First-principles data

compound, symmetry, theory, formation energy [eV per atom]
TiMoC2, "P3m1, trigonal", r²SCAN, -0.20
Cd4Mg3SeTe6, "Cm, monoclinic", GGA-PBEsol, -0.60